Simulation summary

At the r2SCAN meta-GGA level, the (110) face of Sc₂Au₃ in No. 139 shows a surface energy of 1.18 J/m2.
According to DFT-LDA, the (012) face of Sc₂Au in No. 62 has a surface energy of 1.65 J/m2.
At the r2SCAN meta-GGA level, the (001) face of CeMg₂Si₂ in No. 123 shows a surface energy of 1.16 J/m2.
According to r2SCAN meta-GGA, the (100) face of Mg₂₆ZnO₂₇ in No. 225 (another cut of the same face) has a surface energy of 1.08 J/m2.
At the r2SCAN+rVV10 level, the (111) surface of Zn3Al in I4/mmm shows a surface energy of 0.89 J/m2.
At the r2SCAN+rVV10 level, the (110) face of Au₂HfAl in No. 225 shows a surface energy of 1.66 J/m2.
At the r2SCAN meta-GGA level, the (110) surface of Si31Bi in I-43m shows a surface energy of 1.44 J/m2.
At the r2SCAN meta-GGA level, the (100) face of AlSi₃₁ in No. 217 (another cut of the same face) shows a surface energy of 1.51 J/m2.
At the r2SCAN+rVV10 level, the (110) face of LiRhGa₂ in No. 225 shows a surface energy of 1.25 J/m2.
According to r2SCAN+rVV10, the (0001) face of Sr₂AgO₂Cl in No. 166 (remark: may be polar) has a surface energy of 1.74 J/m2.
At the r2SCAN meta-GGA level, the (111) face of NbSi₃₁ in No. 217 shows a surface energy of 1.42 J/m2.
At the r2SCAN+rVV10 level, the (110) face of Sc₃AlO in No. 221 shows a surface energy of 1.82 J/m2.
According to r2SCAN+rVV10, the (110) face of ScIn₃ in No. 139 has a surface energy of 1.09 J/m2.
According to r2SCAN+rVV10, the (10-17) surface of Ba2CuO2I in R-3m has a surface energy of 0.50 J/m2.
According to r2SCAN+rVV10, the (105) face of CaCo₂Si₂ in No. 139 (non-spin-polarized) has a surface energy of 1.86 J/m2.
At the r2SCAN+rVV10 level, the (210) surface of La2SnTe in P4/mmm shows a surface energy of 0.88 J/m2.
According to r2SCAN+rVV10, the (001) face of ThCr2Si2-type SrCo₂Si₂ in No. 139 (another termination, nonmagnetic calculation) has a surface energy of 1.40 J/m2.
At the r2SCAN+rVV10 level, the (0001) face of Sr₂AgO₂Br in No. 166 shows a surface energy of 0.65 J/m2.
According to r2SCAN meta-GGA, the (110) face of LiSc₂Tc in No. 225 has a surface energy of 1.44 J/m2.
According to r2SCAN meta-GGA, the (110) face of Zn₁₆TeS₁₅ in No. 217 has a surface energy of 0.49 J/m2.
At the r2SCAN meta-GGA level, the (001) face of AgMg₂₆O₂₇ in No. 139 (another cut of the same face) shows a surface energy of 1.06 J/m2.
According to r2SCAN meta-GGA, the (111) face of LiSc₂Os in No. 225 has a surface energy of 1.34 J/m2.
According to r2SCAN+rVV10, the (105) face of CaIr₂Si₂ in No. 139 has a surface energy of 1.86 J/m2.
According to r2SCAN+rVV10, the (101) face of D022-ScAl₃ in No. 139 has a surface energy of 1.53 J/m2.
According to r2SCAN+rVV10, the (101̄2) face of AlB2-type HfB₂ has a surface energy of 3.97 J/m2.
At the r2SCAN meta-GGA level, the (101̄) face of ScZrAu₂ in No. 6 shows a surface energy of 1.50 J/m2.
According to r2SCAN+rVV10, the (105) face of LiSn₃ in No. 139 has a surface energy of 0.50 J/m2.
At the r2SCAN meta-GGA level, the (111) face of YMg₂Ge₂ in No. 123 shows a surface energy of 0.88 J/m2.
According to r2SCAN+rVV10, the (101̄1) face of ReB2-type OsB₂ has a surface energy of 2.77 J/m2.
According to r2SCAN meta-GGA, the (100) surface of Si31P in I-43m has a surface energy of 1.42 J/m2.
At the r2SCAN+rVV10 level, the (010) surface of CeRhSi2 in Cmcm shows a surface energy of 2.08 J/m2.
According to r2SCAN meta-GGA, the (110) face of Mg₂₆FeO₂₇ in No. 225 (another cut of the same face) has a surface energy of 1.10 J/m2.